First-principles data

monoclinic HfO2 (P21/c), C on O's site, on the 4e site with 3 Hf + 1 O neighbours at a mean 2.19 Å; DD-RSH-CAM (remark: this charge state isn't settled); shortest C–Hf separation, defect charge 0: 2.15 Å; magnitude of the C displacement from its lattice site for defect charge 0: 0.21 Å; shortest C–Hf separation, defect charge -1: 2.09 Å; magnitude of the C displacement from its lattice site for defect charge -1: 0.21 Å; shortest C–Hf separation, defect charge -2: 2.01 Å; magnitude of the C displacement from its lattice site for defect charge -2: 0.23 Å
hcp Ti, $\mathrm{W_{Ti}}$; RPBE (remark: the same calculation in PBEsol missed its lab check); V$_{rel}$: -2.4 Å^3; slope of the defect formation energy versus biaxial strain in the (001) plane (tensile positive): 30 meV/%; dE_f/dε for uniaxial stress ∥ [100] (ε > 0 in tension, min. over orientations): -16 meV/%; strain derivative of the defect formation energy for uniaxial stress along [100] (tensile strain positive), maximum over defect orientations: 22 meV/%
gaseous AlBr3(CO), name: tribromo(carbonyl)aluminium; ωB97M-V//ωB97X-D3(BJ); ΔE$_{relax}$ (cation, neutral geometry → cation geometry): -0.58 eV; negative-ion energy change on relaxing from the neutral's geometry: -1.15 eV
a layer of atomic H on the Ru/Si-terminated CsCl-type RuSi(110) surface, 9.6 H atoms/nm²; rev-vdW-DF2 (remark: this method missed its lab check on pure metals); mean adsorption energy per H atom (H taken from gaseous ½ H2, negative if exothermic): -0.19 eV
gaseous Mo(iPrCp)2, name: bis(isopropylcyclopentadienyl)molybdenum; PBE0-D3(BJ)//ωB97X-D3(BJ); vertical IE: 5.65 eV; adiabatic IP: 5.55 eV
AlCl3 adsorbed on fluorinated wurtzite ZnO(10-10), with 11.9 F per nm², coverage 0.75 per nm², intact; rev-vdW-DF2//r²SCAN+rVV10 (remark: not checked against measurements; counts from the monomer, though the vapour can be largely dimers; the surface is metastable, as it has a lower form; at best metastable, as a reacted form is lower in r2SCAN+rVV10; a bond of the surface opens); E$_{ads}$ (negative for stable adsorption): -1.62 eV
gaseous OsI, name: osmium monoiodide; r²SCAN-D4//ωB97X-D3(BJ) (remark: not checked against measurements; includes a large, rough spin-orbit shift; not a one-electron transition, so may not be a spectrum's first strong band; probably a little low, as the bonds to iodine come out too short); vertical electron detachment energy of the anion: 2.07 eV
La$_2$O$_3$ (0001) (hexagonal, hydroxylated, 10.0 OH/nm²), reaction O-H* + Hf(NEtMe)4 → O-Hf(NEtMe)3* + HNEtMe (first ligand exchange), 1.20 nm² supercell; HSE06-D3(BJ)//r²SCAN+rVV10 (remark: not checked against measurements); E$_{ads}$ of the unreacted molecule (negative = bound): -2.20 eV; E(separated products) − E(separated reactants): -2.67 eV; reaction energy ΔE, separated reactants → separated products, at the most favorable site found: -2.85 eV; E(adsorbed products) − E(separated reactants), before desorption: -3.10 eV; product desorption energy: 0.44 eV
monoclinic WO$_3$ (P2$_1$/c), $\mathrm{Y_{W}}$, μ$_i$ = μ$_i$(pure element) for every species; r²SCAN with HSE06 band edges (remark: not checked against measurements); formation energy ΔE$_f$ with the Fermi level at the center of the bandgap: 2.13 eV; lowest-formation-energy charge state at midgap: -3 e
alpha-Al$_2$O$_3$, $\mathrm{F_{O}}$-$\mathrm{Mg_{Al}}$ associate, most stable configuration of each charge state; DD-r²SCAN (remark: the pair may not be bound; not checked against measurements); lowest eigenvalue of the elastic dipole tensor in charge state -2, with the Fermi level at the VBM (positive for lattice expansion): 4.5 eV; median eigenvalue of P$_{ij}$ for q = -2 and E$_F$ = E$_v$ (positive = lattice expansion): 24.6 eV; highest principal component of the elastic dipole tensor, P$_{max}$ (charge state -2, Fermi level at the valence band maximum, positive for expansion of the host): 28.6 eV
clean Co(0001), bis(cyclopentadienyl)cobalt adsorbed on a full inhibitor layer of aniline (bound by aniline → C6H6N* + ½ H2; 2.0 per nm²), surface cell area 1.47 nm²; transition-state theory on optB88-vdW//r²SCAN+rVV10 (remark: not checked against measurements; its electronic state is in doubt; the inhibitors move aside, over an unknown barrier; with estimated vibrations); Arrhenius activation energy of molecular desorption at 250 °C: 1.04 eV; base-10 logarithm of the rate constant for desorption of the intact molecule in s⁻¹ at 150 °C: 4.1; base-10 logarithm of the rate constant for desorption of the intact molecule in s⁻¹ at 250 °C: 6.5; base-10 logarithm of the rate constant for desorption of the intact molecule in s⁻¹ at 350 °C: 8.1
oxidative addition RhCl(CO)$_2$(g) + H$_2$(g) → RhH$_2$Cl(CO)$_2$(g); ωB97X-D3(BJ) (remark: a species has a lower, rearranged form); change in entropy from reactants to products at 298 K and 1 bar: -119.1 J/(mol K); change in zero-point energy on reaction: 13.8 kJ/mol
gaseous SrBr, name: strontium monobromide; ωB97M-V without VV10//ωB97X-D3(BJ) (remark: not checked against measurements); α$_{iso}$ (static, electronic): 25.1 Å^3
SiCl$_2$OC(CH$_3$)(CHC(CH$_3$)(O))* → acac* + SiCl$_2$* on the Si-terminated IrSi(011) surface (b < a < c), acac: acetylacetonate; optB88-vdW//rev-vdW-DF2 (remark: the same calculation in rev-vdW-DF2 missed its lab check); barrier height from the adsorbed reactant to the transition state: 0.89 eV
Ru grown pseudomorphically on Au(111), coverage of 1 monolayer; r²SCAN+rVV10; electronic work function (EWF): 4.98 eV; closest film–substrate contact to Au, first film layer: 2.78 Å; Bader partial charge per atom in the first layer: 0.12 e; top-layer spin magnetic moment per atom (Hirshfeld, absolute value): 1.92 μ_B; surface d-band center vs. E$_F$, top layer: -1.08 eV
Si, $\mathrm{In_{Si}}$-$\mathrm{Vac_{Si}}$ associate, most stable configuration of each charge state; HSE06; lowest eigenvalue of the elastic dipole tensor in charge state +1, with the Fermi level at the VBM (positive for lattice expansion): -15.1 eV; median eigenvalue of P$_{ij}$ for q = +1 and E$_F$ = E$_v$ (positive = lattice expansion): -3.1 eV; highest principal component of the elastic dipole tensor, P$_{max}$ (charge state +1, Fermi level at the valence band maximum, positive for expansion of the host): -3.1 eV
Hf(NEtMe)4 adsorbed on Ge(100)-(2×1), with one H on each dimer atom, coverage 0.39 per nm², intact; r²SCAN+rVV10 (remark: not checked against measurements); E$_{ads}$ (negative for stable adsorption): -0.76 eV
O vacancy with added H near the amorphous HfO$_2$/amorphous In$_2$O$_3$ interface, distance from interface 1 into the amorphous HfO$_2$: 5.4 Å; HSE06 (remark: one site in one model; a nearby site is lower; a lower state of another sort isn't counted; a lower structure may be missing; the passivant doesn't stay bonded at the defect; includes a wider rearrangement of the stack; not checked against measurements); passivation reaction energy at the midgap Fermi level of amorphous In$_2$O$_3$, chemical potential set by H$_2$ molecules (negative if exothermic): -3.57 eV
AlN(0001)-(2×2):H with N adatoms, reaction H* → H(g) (desorption of a radical) at a surface N adatom, 1.00 nm² supercell; rev-vdW-DF2//r²SCAN+rVV10 (remark: not checked against measurements); energy cost of desorption: 5.19 eV
amorphous multicomponent oxide with In, Ga and Zn cations in a mole ratio of 2:1:3, O atom (bonded to 1 In and 3 Zn; 3.98 Å from the defect) at an O vacancy holding two H (charge 0; as two H on metals; the missing O was bonded to 1 In and 2 Zn; nearest metals Zn at 2.2 Å, In at 2.2 Å, Zn at 2.4 Å, In at 2.9 Å and Zn at 3.2 Å); r2SCAN (remark: such values missed their lab check; a learned potential made the glass); ¹⁷O QCC (C_Q): 4.37 MHz; electric-field-gradient (EFG) asymmetry η: 0.59
rutile SnO$_2$(110), hydroxylated with 4.7 terminal OH/nm² and 4.7 bridging OH/nm², reaction O-H* + O-Sn(NMe2)3* → (O)2Sn(NMe2)2* + HNMe2 (later ligand exchange; following O-H* + Sn(NMe2)4 → O-Sn(NMe2)3* + HNMe2; the grafted Sn is bonded to one O and one OH of the surface), 1.29 nm² supercell; r²SCAN+rVV10 (remark: other bonds change too; sensitive to the slab's thickness); ΔE$_{ZPE}$ of the reaction, with the products at infinite separation: 0.01 eV
the reaction CH2C(CH)CH2* → CH2C(C)CH2* + H* on Al-terminated θ-CuAl2(001); r²SCAN+rVV10//rev-vdW-DF2 (remark: the same calculation in rev-vdW-DF2 missed its lab check; the surface itself rearranges); barrier height from the adsorbed reactant to the transition state: 1.79 eV
the gas-phase dissociation Cu(acac)(PH3) → Cu(PH3) + acac, acac: acetylacetonato; ωB97M-V//ωB97X-D3(BJ) (remark: not checked against measurements); energy required to break the bond at T = 0 K: 4.29 eV
H interstitial in amorphous InGaZnO$_4$, number of atoms: 168, sample index: 7, Fermi level: CBM, reference: ½H$_2$; HISS (remark: a learned potential made the glass; not checked against measurements; includes a lasting rearrangement of the glass); defect formation energy at the lowest-energy site (q = -1, OH beside two trapped electrons): -0.53 eV
alpha-quartz SiO$_2$, $\mathrm{Mg_{Si}}$-$\mathrm{N_{O}}$ associate, charge 0, spin 1/2, about C1 symmetry, nucleus: Mg with 3 O at 1.84 to 2.30 Å and 1 N at 2.10 Å, part of the defect, 2.1 Å from the atom with the most spin; HSE06; e²qQ/h for ²⁵Mg: -21.4 MHz; EFG asymmetry (V$_{xx}$ − V$_{yy}$)/V$_{zz}$: 0.20; net spin within the atom's Voronoi cell: 0.000 electrons; spin-up minus spin-down s occupation in the atom's PAW sphere: -0.001 electrons; l = 1 component of the spin population in the atom's PAW sphere: -0.001 electrons
SiFCH3 adsorbed on Ir(111); optB88-vdW//rev-vdW-DF2 (remark: the same calculation in rev-vdW-DF2 missed its lab check); reaction energy of formation from gaseous CH$_4$, SiH$_4$, HF and H$_2$: -2.92 eV
clean C(100)-(2×1) surface of diamond, with symmetric dimers, after uptake of 23.7 H atoms/nm², 1.01 nm² supercell; r²SCAN+rVV10 (remark: a rebuilt layer, which a real surface needn't reach; r2SCAN+rVV10's magnetism here may be an artefact); back bonds broken per computational cell: 6
wurtzite CoO(0001) with 5.7 bridging OH per nm² (a model of native cobalt oxide), reaction OH* + aniline → NHPh* + H2O, surface cell area 1.40 nm²; optB88-vdW//r²SCAN+rVV10 (remark: not checked against measurements; this method nearly closes the oxide's gap); ΔE$_{rxn}$ (separated reactants → adsorbed products): -0.85 eV; E(separated products) − E(separated reactants): -0.08 eV; by-product desorption energy: 0.77 eV
bilayer of WSSe (Se-W-S from the bottom) on WSSe (S-W-Se from the bottom) in AbA AcA stacking, stacking notation starts at the bottom, capitals mark anions; HSE06-D3(BJ) on r²SCAN+rVV10 geometries (remark: not checked against measurements; sensitive to the layer spacing, which this method didn't relax); ΔE relative to AbA BaB stacking: 133.89 meV per unit cell
gas-phase reaction GaF3 + H2S → GaF2(SH) + HF; PBE0-D3(BJ) (remark: not checked against measurements); ΔrH(298 K): -29.8 kJ/mol; ΔS(298 K, 1 bar) for the reaction: 3 J/(mol K)
clean (0001) surface of ruthenium in comparison with amorphous SiO$_2$ bearing 4.1 OH per square nanometer, initial uptake of bis(acetylacetonato)dicarbonylruthenium with no inhibitor, precursor supplied at 10 Pa; transition-state theory on rev-vdW-DF2//r²SCAN+rVV10 (no better than guessing on published processes) (remark: this method missed its lab check on sticking probabilities; first steps on ideal surfaces, not a film's selectivity; one patch of a glass that a learned potential made; the limits are for a further step that takes 1 s or no time; the slab has a lower form; this approach missed its lab check on selectivity; uptake on Ru(0001) may be too high; uptake on SiO2 is rough); lower bound on log10 of the ratio of uptake rates, Ru(0001) to SiO$_2$, at 150 °C: 6.8; upper end of the range of log10(rate on Ru(0001) / rate on SiO$_2$) for uptake at 150 °C: 12.8
one In interstitial in organosilicate glass (SiCOH) with one CH3 per Si, ensemble mean over amorphous models, lowest-energy site in each; PBEsol on r²SCAN geometries (remark: not checked against measurements; the glass is a bond-switching model); (1+/0) thermodynamic transition level above the valence band edge: 3.81 eV